Simulation summary

Crystal & Symmetry & Case & Functional & Remark & Result \\
\hline
RhIrAl4 & P4/mmm & Mn substituting for Rh, 1 in 4 & vdW-DF2 & doubtful: it includes the strain energy of another functional's geometry & substitution energy 1.02 eV \\
L21 TiMn$_{2}$Al(110) surface & - & 4.2 Å film & LDA & doubtful & density of states within about 0.2 eV of the Fermi energy 1.128 states/eV per atom; spin polarisation of the electronic states near the Fermi level -49.99 %; maximum site-projected spin moment 3.023 Bohr magnetons \\
Rb2AgCl7 & C2/m & (010) surface, 6.9 Å film & r²SCAN+D3(BJ)-ATM & - & conduction band minimum below the vacuum level 6.15 eV \\
HfZrTa4Mo2C6 & Pm & - & HSE06 & - & cell volume per atom 12.3 Å3/atom \\
4H-SnS$_{2}$ & - & Li$_{\mathrm{Sn}}$, 1 in 8 & BLYP+SOC & - & net magnetic moment of the simulation cell (spin only) 2.963 Bohr magnetons; maximum site-projected spin moment 0.284 Bohr magnetons; magnitude of the largest atomic orbital magnetic moment 0.006 Bohr magnetons \\
KCdBiCl$_{6}$(11-20) surface & P312 & 3.5 Å film & r2SCAN & - & mean nearest-neighbour (NN) spacing 2.586 Å; vertical distance between the film's topmost and bottommost nuclei 3.120 Å; min. internuclear distance 2.406 Å \\
Cd3Hg2S4Te & Imm2 & - & r2SCAN & - & a-axis length 4.288 Å; cell parameter along the b axis 4.291 Å; c 29.77 Å \\
SnGe$_{8}$Si$_{3}$ & Pm & Vac$_{\mathrm{Si}}$ (q = 0) (site 3 of 3), 24-atom cell & LDA & - & calculated electronic gap between occupied and empty levels 0.000 eV \\